DFT results

PtSnMoS₆ [C2]
functional: r²SCAN+rVV10
cell volume per atom: 20.9 Å³/atom

NbSn₂PtTe₇Se [Pm]
functional: r²SCAN+D3(BJ)
cell volume per atom: 29.3 Å³/atom

Ca₄CoNiO₆ [C2/m]
functional: r²SCAN
remark: doubtful: the cells may be in different spin or electronic states, so their differences needn't come from the stated change
cell volume per atom: 12.4 Å³/atom

ZrS₃ [P2₁/m]
functional: CHGNet 0.3.0+D3(BJ) (machine-learned potential)
cell volume per atom: 20.0 Å³/atom

YZnSn2 [P4/nmm]
functional: r²SCAN
cell volume per atom: 23.2 Å³/atom

Y₂CuAs₂ [P6₃/mmc]
functional: GGA-PBEsol
cell volume per atom: 20.3 Å³/atom

Ag₃PSe₄ [I4̄2m]
functional: HSE
cell volume per atom: 25.5 Å³/atom

ordered Ga₀.₆Al₀.₄As₀.₈Sb₀.₂ [Cm]
functional: r²SCAN
cell volume per atom: 24.0 Å³/atom

CoNi2Al4 [C2/m]
functional: r²SCAN
cell volume per atom: 12.2 Å³/atom

Pt₂AgGe [C2/m]
functional: PET-OMAD-S (machine-learned potential)
cell volume per atom: 15.6 Å³/atom

La4YGa5 [P4/mmm]
functional: GGA-PBEsol
cell volume per atom: 24.8 Å³/atom

Cd4S2TeSe [I-4]
functional: Stillinger-Weber (force field)
cell volume per atom: 27.6 Å³/atom